Computed values

When a Si_Ga center (site 2 of 3) in BGa3In4P8 [P2] (1 out of 6) is calculated with DFT-r2SCAN, the a is 5.567 Å, the b lattice parameter is 10.98 Å, the cell length c is 5.618 Å, the average bond length at the dopant site (4 nearest neighbors) is 2.292 Å and the change in average atomic volume is -0.357 %.
We ran DFT-r2SCAN on a (100)-oriented CdMg2Se2Te surface [Cmc2_1] (6.5-Å-thick slab) and found that its calculated minimum direct band gap is 2.916 eV.
We ran DFT-r2SCAN on a (100)-oriented Rh2V surface [Pnma] (10.3-Å-thick slab) and found that its mean nearest-neighbor separation is 2.467 Å, its separation of the film's two opposite outermost atomic planes is 9.617 Å and its shortest interatomic distance is 2.344 Å.
We ran DFT-PBEsol on AlCu3Te4 [I-42m] and found that its calculated VBM–CBM gap is 0.00 eV.
When a (010)-oriented BiCuS2 surface [Fdd2] (9.7-Å-thick slab) is calculated with r²SCAN+D4 (remark: doubtful: the cells may differ in a second way, such as a distortion that only some of them made, so their differences needn't come from the stated change), the electron affinity χ is 3.78 eV.
When a neutral As vacancy (3-fold site) in Ba2MgAl2As4 [C2/m] (36-atom cell) is calculated with DFT-HSE06, the calculated maximum bandgap in the neighbourhood of the Fermi energy is 0.584 eV and the calculated energy separation between the highest filled and lowest empty states is 0.000 eV.
We ran r²SCAN+rVV10+SOC on Mo4S2SeTe5 [Pm] and found that its formation enthalpy is -0.52 eV atom⁻¹.
When P3SSc4 [Cmmm] is calculated with DFT-r2SCAN, the density is 3.416 g cm⁻³, the mean nearest-neighbor separation is 2.632 Å, the a is 7.491 Å, the b lattice parameter is 10.58 Å, the cell length c is 3.740 Å and the mean interatomic distance between phosphorus and its 6 nearest neighbouring atoms is 2.637 Å.
We ran DFT-r2SCAN on a Cd_i⁰ center in CdO [P6_3mc] (32-atom supercell, O-rich conditions) and found that its defect formation energy is 4.20 eV.
When a V_Li⁰ center (site 2 of 3) in Li3O4Ru [P2/c] (32-atom supercell) is calculated with DFT-r2SCAN (remark: doubtful), the calculated maximum bandgap in the neighbourhood of the Fermi energy is 0.321 eV.
We ran rVV10 on MnS6Ta2 [C2/m] and found that its lowest ω_opt(Γ) (< 0 if imaginary) is 22.92 cm-1.
We ran MACE-MPA-0 (machine-learned potential) on Ca2Pb2Te3S [I4/mmm] (remark: doubtful: the cell and its end members may not have kept one structure) and found that its mixing energy relative to CaPbTe2 and CaPbS2 in the P4/mmm structure is 41.74 meV per atom.
We ran r²SCAN+SOC on the (110) surface of BaSrSi [F-43m] (10.9 Å film) and found that its ionization potential is 2.62 eV.
When a N_O center (site 1 of 2) in AsMnO6Sr2 [I4/m] (1 out of 24) is calculated with N12, the net spin magnetisation per cell is 14.93 Bohr magnetons and the maximum atom-resolved spin moment is 3.237 Bohr magnetons.
We ran MACE-MPA-0 (machine-learned potential) on a Fe_Ti center in D022 Al3Ti (1 out of 9) and found that its substitution energy is 1.41 eV.
When CdHg4S3Se2 [C2] is calculated with DFT (LDA) (remark: doubtful: it includes the strain energy of another functional's geometry), the formation enthalpy is -0.31 eV atom⁻¹.
When a Sc_Ag⁰ center in AgPdSc2 [P4/mmm] (vs. pure elements, 32 atoms/cell) is calculated with r²SCAN+D3(BJ)-ATM, the defect formation energy is 1.20 eV.
When the (10-10) surface of GdLa2O3 [P-3m1] (6.1 Å film) is calculated with DFT-PBEsol, the surface energy γ is 1.37 J/m2.
We ran PET-OMat-S (machine-learned potential) on CoNb4Ta4 [I4/mmm] and found that its B0 is 184 GPa.
When a (100)-oriented Ag2BBaSe4 surface [I-42m] (13.6-Å-thick slab) is calculated with DFT-HSE06, the calculated VBM–CBM gap is 0.00 eV.
When AgAl3AsPTe2 [I2_12_12_1] is calculated with PET-OMat-S (machine-learned potential), the B0 is 55 GPa.
When Si substituting for Ge in Pd7InGe2 [Fmmm] (1 in 6) is calculated with r²SCAN+SOC, the D(E) averaged from about 0.4 eV below to about 0.4 eV above EF is 0.292 states/eV per atom.
When a (101)-oriented Au4PtY5 surface [P4/mmm] (10.4-Å-thick slab) is calculated with DFT-HSE06 (remark: doubtful: it includes the strain energy of another functional's geometry), the surface energy γ is 1.28 J/m2.
We ran SevenNet-l3i5 (machine-learned potential) on a Sc_La center (8-fold site) in monoclinic La2O5Si (1 out of 8) and found that its substitution energy is 1.52 eV.